H$_{2}$O [I4$_{1}$/amd] by r2SCAN+D3(BJ) -> calculated smallest direct gap 6.558 eV; vs observed: H2O (ice, P63/mmc): optical gap = 7.4 eV (ultraviolet absorption edge)
ordered In$_{0.5}$Ga$_{0.25}$Sc$_{0.25}$N [I$\bar{4}$], (100) biaxial strain, ε = +2.4% by PBEsol -> calculated smallest direct gap 1.460 eV
ordered Ga$_{0.25}$Al$_{0.75}$As$_{0.25}$Sb$_{0.75}$ [Cm], (100) biaxial strain, ε = +2% by HSE06@PBE -> calculated smallest direct gap 0.685 eV
PbGeC$_{2}$ [P$\bar{4}$m2], uniaxial strain ∥ [110]: +1% by HSE06@PBE -> calculated smallest direct gap 1.085 eV
ordered Sn$_{0.25}$Si$_{0.75}$C [P$\bar{4}$3m], uniaxial ε_[111] = +1.6%, ε$_{⊥}$ = 0 by PBE -> calculated smallest direct gap 1.745 eV
Ga4P3Sb [R3m] by HSE06+D4 -> calculated smallest direct gap 0.497 eV
ordered Li$_{3}$OCl$_{0.5}$Br$_{0.5}$ [P4/mmm], +2% biaxial strain in (001), no Poisson relaxation by r²SCAN -> calculated smallest direct gap 5.292 eV
SrTeO$_{3}$ [P2$_{1}$/m], constrained to the BaTeO$_{3}$ lattice by BLYP -> calculated smallest direct gap 2.621 eV